Calculated properties

| Formula | Symmetry | Method | Density [g/cm³] | Cohesive energy [eV/atom] |
|---|---|---|---|---|
| cubic NbKN$_{2}$ | Fd-3m | GGA-PBE | 3.03 | 5.32 |